We ran DFT (r2SCAN) on a palladium substitutional in ruthenium (space group P63/mmc) and found that its relaxation volume (216-site supercell) is 1.2 Å³, its distance from the defect atom to the nearest Ru atom is 2.67 Å and its Bader charge of the Pd defect atom is -0.28 e.
We ran DFT (r2SCAN) on nitrogen on the aluminum site in aluminum nitride (most stable geometry for each charge state) (remark: not checked against measurements) and found that its relaxation volume (charge +2, Fermi level at the valence band top) is -9.4 Å³, its relaxation volume (charge +2, Fermi level at the conduction band bottom) is 4.1 Å³, its slope of the formation energy with tensile biaxial strain in the (001) plane (charge +2, Fermi level at the valence band top) is 382 meV/% and its slope of the formation energy with tensile strain under uniaxial stress along [100] (charge +2, Fermi level at the valence band top) is 136 meV/%.
When off-center S on Au's site in Au (space group Fm-3m) is calculated with DFT (r2SCAN), the relaxation volume (216-site supercell) is 5.1 Å³, the distance from the defect atom to the nearest Au atom is 2.49 Å, the displacement of the S defect atom from the center of its site is 0.74 Å and the Bader charge of the S defect atom is -0.33 e.
When a fluorine-for-oxygen substitution adjacent to a vacancy on the zirconium sublattice in ordered Hf0.5Zr0.5O2 (space group Pc) (ordered phase of the alloy, minimum-energy defect configuration at each q) is calculated with DD-r2SCAN (remark: not checked against measurements), the relaxation volume (charge -3, Fermi level at the valence band top) is 6.9 Å³, the relaxation volume (charge -3, Fermi level at the conduction band bottom) is 0.4 Å³, the slope of the formation energy with tensile biaxial strain in the (001) plane (charge -3, Fermi level at the valence band top) is -59 meV/% and the slope of the formation energy with tensile strain under uniaxial stress along [100] (charge -3, Fermi level at the valence band top) is 36 meV/%.
When an arsenic-for-nitrogen substitution adjacent to a vacancy on the nitrogen sublattice in beta-silicon nitride (at the energy minimum of the migration path) is calculated with DFT (r2SCAN) (remark: not checked against measurements), the relaxation volume (charge +1, Fermi level at the valence band top) is 11.3 Å³ and the relaxation volume (charge +1, Fermi level at the conduction band bottom) is 13.7 Å³.
We ran DFT (r2SCAN) on a magnesium-for-aluminum substitution in niobium trialuminide (space group I4/mmm) (2b sublattice of Al, Strukturbericht D0_22) and found that its relaxation volume (256-site supercell) is 4.3 Å³, its distance from the defect atom to the nearest Nb atom is 2.77 Å and its Bader charge of the Mg defect atom is 1.51 e.
We ran DD-r2SCAN on a platinum interstitial defect in 4H-silicon carbide (most stable geometry for each charge state) (remark: not checked against measurements) and found that its relaxation volume (charge +1, Fermi level at the valence band top) is 21.4 Å³, its relaxation volume (charge +1, Fermi level at the conduction band bottom) is 21.8 Å³, its slope of the formation energy with tensile biaxial strain in the (001) plane (charge +1, Fermi level at the valence band top) is -670 meV/%, its slope of the formation energy with tensile strain under uniaxial stress along [100] (charge +1, Fermi level at the valence band top, minimum over orientations) is -291 meV/% and its slope of the formation energy with tensile strain under uniaxial stress along [100] (charge +1, Fermi level at the valence band top, maximum over orientations) is -224 meV/%.
When Ta on Al's site in Al3Ta (space group I4/mmm) (site of multiplicity 2 and symmetry 4/mmm, D022 structure) is calculated with DFT (r2SCAN), the relaxation volume (108-site supercell) is 5.6 Å³ and the Bader charge of the antisite Ta atom is -0.09 e.